Simulation summary

beta-Ga2O3 (space group C2/m), Sn on Ga's site next to a vacancy of Ga, charge 0, spin 1, on the Ga site with 4 O at a mean 1.84 Å and the Ga site with 4 O at a mean 1.84 Å, about C2h symmetry
functional: PBEsol on HSE06 geometries
sum of Ga atomic spin populations: -0.03 electrons
sum of O atomic spin populations: 2.03 electrons
sum of Sn atomic spin populations: 0.00 electrons

wurtzite GaN, Zn–vacancy complex (ZnGa–VN), net charge +1, electron spin 1/2, roughly Cs local symmetry
functional: PBEsol on HSE06 geometries
remark: this charge is never the stable one
sum of Ga atomic spin populations: 0.55 electrons
sum of N atomic spin populations: 0.37 electrons
sum of Zn atomic spin populations: 0.08 electrons